Crystal; Space group; Theory; Result
TiNi2Al5; P4/mmm; r²SCAN; formation energy per atom -0.52 eV per atom
HgCs2GeTe4; I-42m; r²SCAN+rVV10; "crystallographic density Dx 5.76 g/cc; atomisation energy per atom 2.71 eV per atom"
Sc2BC2; I4/mmm; PBE; "crystallographic density Dx 3.49 g/cc; energy above the convex hull of competing phases -23 meV atom⁻¹; atomisation energy per atom 6.62 eV per atom; density of states at the Fermi level 0.36 per eV per atom"
ordered Rb0.6K0.4I; C2/m; r²SCAN+rVV10; volume per atom 46.4 Å^3/atom